With r2SCAN on r2SCAN+rVV10 geometries, we obtain for a C atom (in C9H24HfN3; bonded to 3 H and N; C-N 1.45 Å) of the adsorbed product of the step N-H* + Hf(NEtMe)4 → N-Hf(NEtMe)3* + HNEtMe on (0001) surface of β-Si3N4 with NH2 and NH coverages of 6.0 and 6.0 nm⁻² (θ = 0.67 nm⁻²) (remark: the product may have lower forms) a Bader charge of C (ground state) of 0.37 e, a Bader charge of C (with the core hole, counting its charge) of -0.77 e and an adsorbate's gain of Bader electrons with the core hole (which overstates the charge transfer) of 0.12.